{"compound": "beta-Si3N4", "space_group": "P63/m", "system": "Er on Si's site, charge -1, no free-carrier scattering, 1e20 defects/cm³, averaged over directions", "method": "PBEsol (partly with r2SCAN force constants) + T-matrix and Boltzmann transport", "remark": "the same calculation in r2SCAN missed its lab check on dopants that give free carriers; the defect's scattering is probably a little low; this method makes the pure crystal's conductivity far too high", "k_L (T = 300 K, boundary scattering length 20 nm) [W/m-K]": 14.8, "k_L (T = 300 K, boundary scattering length 100 nm) [W/m-K]": 23.8, "k_L (T = 300 K, boundary scattering length 1000 nm) [W/m-K]": 31.1}
{"compound": "interstitial N at the coincidence interface of B20 CoSi(001) with bcc Ta(110)", "system": "1 solute per 1.15 nm², 6:15 surface unit cell match, twist angle 1°, Ta strain 2.7% and -3.2%", "method": "RPBE", "remark": "the same calculation in r2SCAN missed its lab check; an idealized interface, with no sites tried inside the Ta; the interface was relaxed in a higher electronic state; the host has moments that may be an artifact; the conductor would break within itself first", "Rice-Wang change in cleavage work per impurity atom (negative when embrittling), impurity left on the CoSi side of the cleaved interface [eV]": 2.10}
{"compound": "a-SiO2 with an OH site density of 4.1 sites/nm²", "system": "reaction O-H* + HfCp(OMe)3 → O-Hf(OMe)3* + CpH (HfCp(OMe)3 = (cyclopentadienyl)trimethoxohafnium), 1.45 nm² supercell", "method": "HSE06-D3(BJ)//r2SCAN+rVV10", "remark": "not checked against measurements; one patch of a glass that a learned potential made; the reference surface relaxed to a lower form; the slab has a lower form", "E(adsorbed products) − E(separated reactants) [eV]": -1.67, "overall energy change of reaction from isolated reactants to isolated products [eV]": -0.85, "desorption energy of the gaseous by-product [eV]": 0.82}
{"compound": "planar-constrained hexagonal h-AlN with 8.33% of the cations replaced by Gd", "system": "ε_xx = ε_yy = +3% referred to the wurtzite phase's (0001) plane, one SQS realization, Al44Gd4N48", "method": "r2SCAN+rVV10", "effective coordination number of Al": 4.0, "mean bond distance of Al to its bonded neighbours [Å]": 1.899, "effective coordination number of Gd": 4.7, "mean bond distance of Gd to its bonded neighbours [Å]": 2.208, "effective coordination number of N": 3.8, "mean bond distance of N to its bonded neighbours [Å]": 1.905}
{"compound": "gas-phase dissociation StBu → (CH3)2CS + CH3", "system": "parent molecule: tert-butanethiyl radical", "method": "r2SCAN-D4//ωB97X-D3(BJ)", "remark": "not checked against measurements", "D_0 [eV]": 1.21}
{"compound": "the Σ33 (714)[11-2] symmetric tilt grain boundary in CsCl-type IrAl", "method": "RPBE", "remark": "not checked against measurements", "grain-boundary energy, γ_GB [J m-2]": 1.338}
{"compound": "unsupported 6-cation-layer slab model of the brookite TiO2 (100) surface", "system": "indexed with a = 9.2 Å, b = 5.4 Å, c = 5.1 Å, coverage of 1 HCl per 28 Å² on each surface", "method": "r2SCAN+rVV10", "remark": "not checked against measurements", "effective co-ordination number of cation layer 1, counting inwards from each face and averaging the two": 5.0, "effective co-ordination number of cation layer 2, counting inwards from each face and averaging the two": 5.8, "effective co-ordination number of cation layer 3, counting inwards from each face and averaging the two": 5.8}
{"compound": "tetragonal rutile SnO2", "system": "Ru atom occupying a Sn lattice site, charge-state-specific ground-state geometry", "method": "HSE06", "remark": "the supercell may bias an open shell's anisotropy; not checked against measurements", "formation energy relative to the unstrained crystal at -1.5% hydrostatic volume strain, defect charge 0 [meV]": -90, "formation energy relative to the unstrained crystal at +1.5% hydrostatic volume strain, defect charge 0 [meV]": 87, "change in defect formation energy at -2% biaxial strain in the (001) plane for charge state 0 [meV]": -182, "change in defect formation energy at +2% biaxial strain in the (001) plane for charge state 0 [meV]": 168, "formation energy relative to the unstrained crystal at -1% strain under [100] uniaxial stress, defect charge 0 [meV]": -18, "formation energy relative to the unstrained crystal at +1% strain under [100] uniaxial stress, defect charge 0 [meV]": 18}
{"compound": "orthorhombic (Pca2_1) ZrO2(001) ferroelectric capacitor with Ti-terminated TiN(111) electrodes at zero bias", "system": "8 cation layers, rock-salt TiN strained to match the film, abrupt interfaces, single domain, polarization referenced to cubic fluorite", "method": "PBEsol with a finer k-mesh on r2SCAN+rVV10 geometries", "remark": "the same calculation in r2SCAN+rVV10 missed its lab check; a band edge is near the Fermi level in r2SCAN+rVV10, so carriers may spill into the film; includes any change in the interface's bonding", "electron barrier change ΔΦ_n upon polarization switching (away from the electrode minus toward it) [eV]": 0.49}
{"compound": "the reaction Ti(cyclo[CCHCHCHCHCH])(C6H6)* → Ti(C6H6)* + cyclo[CCHCHCHCHCH]* on Al-terminated Al3Ti(110)", "method": "rev-vdW-DF2", "remark": "this method missed its lab check", "activation energy from the adsorbed reactant [eV]": 0.10}
{"compound": "parallel two-layer stack with HfSe2 (AbC) below and SnSe2 (BcA) above", "system": "atomic planes listed from the bottom, A/B/C for anions, layers strained to share one in-plane unit cell", "method": "RPA@PBEsol on r2SCAN+rVV10 geometries", "remark": "not checked against measurements; sensitive to the layer spacing, which this method didn't relax", "stacking energy relative to AbC AbC [meV per unit cell]": 13.13}
{"compound": "the gas-phase dissociative electron attachment e⁻ + TiCl2(OH) → TiCl(OH)⁻ + Cl", "method": "r2SCAN-D4//ωB97X-D3(BJ)", "remark": "not checked against measurements", "thermodynamic threshold (T = 0 K) [eV]": 4.16}